Sr2CaO3 (space group P-3m1, trigonal), (10-10) slab, 6.1 Å slab by HLE16 -> electron affinity 2.05 eV
Zn6S5Te (space group R3), neutral Zn vacancy (site 1 of 4), 24-atom cell by HISS (remark: doubtful: the moment doesn't fit the electron count, so bands are partly filled on this k-mesh) -> theoretical widest gap near the Fermi level 2.273 eV, theoretical gap between filled and empty levels 0.000 eV, net spin moment of the cell 1 μB, largest spin moment on one atom 0.421 μB
MnFe7 (space group I4/mmm), (100) surface, 7.9 Å film by vdW-DF2 -> magnetic moment 2.18 μB/atom
Ti3TaNb (space group C2/m, monoclinic) by SevenNet-l3i5 (machine-learned potential) -> shear modulus (Hill average) 10.90 GPa, Young's modulus (Hill average) 31.81 GPa, Poisson's ratio (Hill average) 0.459, longitudinal speed of sound in a polycrystal 4.274 km/s, transverse speed of sound in a polycrystal 1.175 km/s, elastic Debye temperature 153.6 K
Sr2RuRhGe2 (space group P-4m2, tetragonal) by HISS -> density of states within about 0.4 eV of the Fermi level 0.418 states/eV per atom
Sc2Zn2Si (space group C2/m) by r2SCAN meta-GGA -> reflectance at 589 nm 48.70 %, refractive index at 589 nm 2.960, extinction coefficient at 589 nm 2.720, refractive index at 193 nm 1.181, extinction coefficient at 193 nm 2.257
In5AsSb4 (space group I-4, tetragonal), (100) slab, 10.2 Å slab by HISS+SOC (remark: doubtful: the cells may differ in a second way, such as a distortion that only some of them made, so their differences needn't come from the stated change) -> ionization potential 5.17 eV
AgInP2Se6 (space group P-31c, trigonal) by HSE06+D3(BJ) -> theoretical widest gap near the Fermi level 1.535 eV, theoretical gap between filled and empty levels 1.535 eV
Sn2Ge3C (space group Imm2) by MS0 -> density of states within about 0.2 eV of the Fermi level 0.116 states/eV per atom
Cs4TeSeO8 (space group Cmmm) by LAK (remark: doubtful: it includes the strain energy of another functional's geometry) -> energy of mixing from Cs2TeO4 and Cs2SeO4 in the I4/mmm structure 5.685 meV/atom
FeIrGa (space group P-62m, hexagonal), (10-10) slab, 16.4 Å slab by optPBE-vdW -> magnetic moment 0.98 μB/atom
RbTlTaSBr5 (space group Imm2, orthorhombic) by r2SCAN meta-GGA -> energy of mixing from Tl2TaSBr5 and Rb2TaSBr5 in the I4mm structure 1.028 meV/atom